compound  case  functional  remark  result
vacuum-separated HfO2 (111) slab containing 5 cation layers and constructed from the monoclinic structure (space group P21/c)  with 4 HF taken up on each face per 49 Å² cell  LDA on r²SCAN+rVV10 geometries  not checked against measurements  surface energy (mean of both faces, relative to the crystal and free HF at 0 K) -1.09 J/m²; energy relative to the bulk monoclinic (P21/c) phase and free HF at 0 K -331.9 meV per cation; energy change from the bare film (per HF taken up, negative if favorable) -2.076 eV
free-standing (101) slab of tetragonal (P42/nmc) ZrO2 with 10 cation layers  indexed on a 3.6 × 3.6 × 5.2 Å cell, bare  LDA on r²SCAN+rVV10 geometries  not checked against measurements  surface energy (mean of both faces) 1.42 J/m²; energy relative to the bulk monoclinic (P21/c) phase 256.4 meV per cation; energy of the crystal that it was cut from relative to the bulk monoclinic (P21/c) phase 54.7 meV per cation; magnitude of the difference between its faces' vacuum levels 0.00 eV
freestanding (001)-oriented Hf0.5Zr0.5O2 thin film 6 cation layers thick, cut from the ferroelectric orthorhombic Pca2_1 phase  polar axis c, Hf and Zr in alternate planes, with 1 × (NH2⁻ added on the positive face and H⁺ added on the negative face) per 26 Å² cell  LDA on r²SCAN+rVV10 geometries  not checked against measurements  surface energy (mean of both faces, relative to the crystal and free NH3 at 0 K) 1.48 J/m²; energy relative to the bulk monoclinic (P21/c) phase and free NH3 at 0 K 449.7 meV per cation; energy of the crystal that it was cut from relative to the bulk monoclinic (P21/c) phase 43.9 meV per cation